With LDA, we obtain for ordered Ge0.5Si0.5C [P-6m2] (at 4.5 GPa) a volume of 13.0 Å³/atom. With PET-OMat-S (machine-learned potential), we obtain for ScInSe2 [P6_3/mmc] ((0001) plane strained biaxially by -1%) an energy relative to the unstrained cell of 1.260 meV/atom and a mean in-plane stress, positive in tension of -0.783 GPa. Calculations on Lu2ZrRh [P4/mmm] (constrained to the Hf2ZrRh lattice) with LDA yield a density of states within about 0.2 eV of the Fermi level of 0.999 states/eV per atom and a mean Fermi velocity of 3.181 10⁵ m/s. With LDA, we obtain for TeSO6 [R-3] an elastic Debye temperature of 794.1 K. With r2SCAN, we obtain for Cu2InGaTe2Se2 [Fmm2] a volume of 25.9 Å³/atom. With HSE06+D3(BJ), we obtain for Al2Se2S [Cm] (remark: doubtful) an electron effective mass of 0.35 m_e. Calculations on CoNi3In4 [Im-3m] with HSE06 yield a magnetic moment of 0.22 μB/atom. Calculations on Sr4PbSe5 [I4/m] with mBEEF yield an electron effective mass of 0.25 m_e. With LDA, we obtain for TaTi2AlB [P4/mmm] a formation energy of -0.29 eV/atom. With LDA, we obtain for CsRb2KH4 [P4/mmm] a volume of 24.8 Å³/atom. With PBEsol, we obtain for ordered GeS0.5Te0.5 [Cm] a calculated smallest direct gap of 0.428 eV. With r2SCAN, we obtain for cubic antiperovskite Li3SeF a volume of 12.3 Å³/atom.